Calculated properties

When trigonal TaHfCN (P3m1, No. 156) is calculated with PET-OMat-S (machine-learned potential) (remark: without LO-TO splitting), the top zone-centre optical mode is 616 cm^-1.
We ran MACE-MPA-0 (machine-learned potential) on AgPt2BiO4 (I4/mmm) (remark: without LO-TO splitting) and found that its top zone-centre optical mode is 579 cm^-1.